Within HSE06 hybrid DFT, RbMn2AsS (space group Cmcm) is found to have a theoretical least direct gap of 2.17 eV. Within HSEsol, AuKS2 (space group P2/c) is found to have a theoretical least direct gap of 2.74 eV, a density of 4.09 g/cm³ and an energy above competing phases of 91 meV/atom.